Simulation summary

* Ba-substituted perovskite SrTiO3 (3 Ba on Sr sites per 4 formula units), lowest arrangement found, (110) film at +2% biaxial strain, space group Pm: DFT (LDA) (remark: not checked against measurements; for one orientation of the dopants) strain energy E_strain relative to the zero-stress cell 45.0 meV per formula unit, average in-plane normal stress (positive in tension) 5.6 GPa
* rutile TiO2 with 1 Mg for Ti and 1 O vacancy in 8 formula units, lowest arrangement found, (001) film at -2% biaxial strain, space group Cm: DFT-PBEsol (remark: not checked against measurements) strain energy E_strain relative to the zero-stress cell 23.7 meV per formula unit, average in-plane normal stress (positive in tension) -6.2 GPa